{"compound": "gaseous RuF(CO)", "system": "name: carbonylfluororuthenium", "method": "r2SCAN-D4//ωB97X-D3(BJ)", "remark": "not checked against measurements; not a one-electron transition, so may not be a spectrum's first strong band", "IP_vert [eV]": 9.59}
{"compound": "one ruthenium atom on free-standing monolayer 1H-WSe₂ with oxygen in place of one selenium of the upper face", "method": "HSE06+rVV10 on r2SCAN+rVV10 geometries", "remark": "not checked against measurements; assumes that the spin changes freely; a lower state that displaces an atom of the sheet isn't counted", "cross-layer diffusion barrier from the global-minimum site [eV]": 1.75}
{"compound": "sellaite (magnesium fluoride)", "system": "sulfur-for-fluorine substitution (S_F)", "method": "DD-RSH-CAM", "shortest S–F bond length, q = +5 [Å]": 1.51, "S dopant offset from the lattice site at q = +5 [Å]": 1.75, "shortest S–F bond length, q = +4 [Å]": 1.52, "S dopant offset from the lattice site at q = +4 [Å]": 1.59, "shortest S–F bond length, q = +3 [Å]": 1.56, "S dopant offset from the lattice site at q = +3 [Å]": 1.55}
{"compound": "amorphous HfO2 with 6.7 OH per nm²", "system": "reaction Ti(NMe2)4 → Ti(NMe2)3* + NMe2* (Ti(NMe2)4 = tetrakis(dimethylamido)titanium), 1.19 nm² cell, gas at 10 Pa", "method": "transition-state theory on optB88-vdW//r2SCAN+rVV10", "remark": "r2SCAN+rVV10 missed its lab check on sticking probabilities; a lower path may exist; includes a rearrangement of the surface; one patch of a glass that a learned potential made; the product can fall back, so it assumes a further step that takes 1 s; with estimated vibrations", "log10 of the net rate per site in s⁻¹ at 150 °C, ignoring competing reactions": -11.1, "log10 of the net rate per site in s⁻¹ at 250 °C, ignoring competing reactions": -12.1, "log10 of the net rate per site in s⁻¹ at 350 °C, ignoring competing reactions": -13.2, "log10 of the net rate per site in s⁻¹ at 450 °C, ignoring competing reactions": -14.0}
{"compound": "aqueous [Cu(C2H8N2)2(H2O)2]²⁺", "system": "octahedral, doublet, ligand bound by 4 amine N; ligand, in any protonation state: ethylenediamine", "method": "B3LYP-D4/C-PCM with no outer waters", "copper–amine nitrogen bond length [Å]": 2.051, "min. Cu–water bond length [Å]": 2.532, "length of the longest copper–water bond [Å]": 2.538}
{"compound": "amorphous Ta₂O₅ with 4.7 OH per 100 Å² of surface", "system": "reaction O-H* + Ru(tmm)(CO)3 → O-Ru(CO)3(tmm·H)* (Ru(tmm)(CO)3 = tricarbonyl(trimethylenemethane)ruthenium) at a full inhibitor layer of (dimethylamino)trimethylsilane (bound by SiMe3(NMe2) + H* → SiC3H9* + C2H7N; 3.9 per nm²), lateral cell area 1.27 nm², under 10 Pa of gas", "method": "transition-state theory on ωB97M-V//r2SCAN+rVV10", "remark": "not checked against measurements; a structure isn't fully relaxed; from a constrained structure, not a true saddle; one patch of a glass that a learned potential made; the slab has a lower form; with estimated vibrations", "log10(k/s⁻¹) from the adsorbed state at 250 °C": -44.8}
{"compound": "beta-silicon nitride", "space_group": "P6₃/m", "system": "hydrogen–carbon defect pair (Hᵢ–C_Si), overall spin moment 1 μB when the defect charge is 0, 0 μB when it is -1, metastable arrangement when it is -1", "method": "DD-r2SCAN", "remark": "one charge is never the lowest (negative U); it has rearranged away from the named sites", "(0/−1) level relative to the valence band maximum [eV]": 4.70, "(0/−1) level's depth below the conduction band minimum [eV]": 2.25}
{"compound": "(Ga, F) co-substituted perovskite BaTiO₃ (1 Ga on Ti sites and 1 F on O sites per 8 formula units)", "system": "minimum-energy configuration among those sampled, fully optimized, Cm symmetry, a ≤ b ≤ c in pseudocubic notation", "method": "PBEsol", "remark": "the same calculation in r2SCAN+rVV10 missed its lab check; the cell is polar, so this may be a frozen ferroelectric's response", "polar soft-mode frequency ωSM along a [cm-1]": 94, "soft-mode frequency along the b axis [cm-1]": 94, "soft-mode wavenumber along c [cm-1]": 153, "proportion of the ionic dielectric response along a arising from the soft phonon": 0.11, "proportion of the ionic dielectric response along b arising from the soft phonon": 0.11, "soft-mode fraction of the ionic dielectric constant along c": 0.26}
{"compound": "unsaturated bond on a Si atom bonded to three O atoms, close to the interface of SiO₂ on Si₀.₇₅Ge₀.₂₅(001) strained to match Si", "system": "3.6 Å into the amorphous SiO2 from interface 2, total charge 0, reaction: Si-H + H′2 → Si-H′ + HH′", "method": "r2SCAN + transition-state theory with a kT/h prefactor", "remark": "one path at one site in one model; the same calculation in HSE06 missed its lab check", "log10(kf/s⁻¹) with zero-point energy correction at 125 °C": -16.5, "log10(kf/s⁻¹) with zero-point energy correction at 400 °C": -4.3, "common logarithm of the zero-point-corrected back-reaction rate in s⁻¹ at 125 °C": -21.1, "common logarithm of the zero-point-corrected back-reaction rate in s⁻¹ at 400 °C": -7.0}
{"compound": "equilibrium in water between reactants [BF(OH)₃]⁻ + HF and products [BF₂(OH)₂]⁻ + H₂O", "method": "ωB97M-V/SMD//B3LYP-D4 with 12 explicit outer waters plus a DLPNO-CCSD(T) correction found without them", "remark": "not checked against measurements, and ωB97M-V/SMD's mean absolute error on binding constants is 1.8 log units", "log K at 25 °C": 4.7}
{"compound": "polar orthorhombic (Pca21) Hf0.5Zr0.5O2 with Cd on 6.25% of the cation sites and compensating vacancies on 3.12% of the O sites", "system": "stress-free, one quasi-random Hf15Zr15Cd2O62 cell", "method": "r2SCAN+rVV10", "average Bader charge of Cd [e]": 1.32, "average Bader charge of Hf [e]": 2.72, "average Bader charge of Zr [e]": 2.69, "average Bader charge of O [e]": -1.35}
{"compound": "amorphous InGaZnO4 of low density (5.53 g/cm³)", "system": "O atom (bonded to 1 Ga and 2 Zn; 2.79 Å from the defect) at an O vacancy holding one H (charge +1; as H on metal; the missing O was bonded to 1 In and 2 Ga; nearest metals Ga at 1.8 Å, Ga at 1.8 Å, In at 2.2 Å, Zn at 3.4 Å and In at 3.4 Å)", "method": "r2SCAN", "remark": "such values missed their lab check; a learned potential made the glass", "C_Q(¹⁷O) [MHz]": 5.36, "EFG tensor asymmetry": 0.56}
{"compound": "zinc-blende aluminum antimonide", "system": "silicon-for-aluminum substitution (Si_Al)", "method": "HSE06", "shortest Si–Sb bond length, q = -1 [Å]": 2.64, "Si dopant offset from the lattice site at q = -1 [Å]": 1.71}
{"compound": "O interstitial in amorphous In-Ga-O (In:Ga = 2:1)", "system": "peroxide-type site, coordination in charge state 0: O_a (Ga 1.88 Å, In 2.39 Å), O_b (Ga 1.90 Å, In 2.23 Å)", "method": "HSE06", "remark": "a learned potential made the glass; not checked against measurements, and a related check on crystals missed; a single hole may be bound too weakly; one site in one model; a lower form of another sort isn't counted", "correlation energy U [eV]": -1.21}
{"compound": "TaN (tantalum nitride)", "space_group": "P6̄m2", "system": "Si in solid solution, chemical potentials bounded by the elemental phases or spontaneous vacancy formation, competing compounds not considered", "method": "optB86b-vdW on r2SCAN geometries", "remark": "not checked against measurements", "activation energy for interstitial diffusion at equilibrium under Ta-rich conditions, referenced to the most stable site [eV]": 7.83, "activation energy for interstitial diffusion at equilibrium under N-rich conditions, referenced to the most stable site [eV]": 9.96}
{"compound": "In-Zn-O in the amorphous phase (In:Zn at. ratio 1:1)", "system": "O atom (bonded to 3 In and 1 Zn; 3.66 Å from the defect) at interstitial H (charge -1; as a hydroxyl; nearest metals Zn at 2.0 Å, In at 2.4 Å, In at 2.7 Å, In at 2.7 Å and In at 3.0 Å)", "method": "r2SCAN", "remark": "not checked against measurements; a learned potential made the glass; metals trap two of the electrons, and in HSE06 such forms are almost never as stable as charge +1; without the cell's charged background, about 0.2 eV higher per unit of positive charge; with the core hole its sign may differ", "initial-state ΔBE(O 1s) vs. the O mean in the defect-free film [eV]": -0.49, "initial-state O 1s core-level binding energy shift relative to the same atom in the defect-free structure [eV]": -0.04}